Computed values

[r²SCAN+D3(BJ)-ATM] TiZnLa2O6 (space group #148): ΔEf = -3.30 eV/atom
[r2SCAN] Cu2Sb (space group #225): ΔEf = 0.14 eV/atom; vs observed: Cu2Sb (P4/nmm): formation enthalpy -2.75 kcal/mol
[rVV10] Y4Ge2BrCl3 (space group Cm): ΔEf = -1.74 eV/atom
[r²SCAN+D4] Zn3Sr2 (space group #71) (remark: doubtful: it includes the strain energy of another functional's geometry): ΔEf = -0.20 eV/atom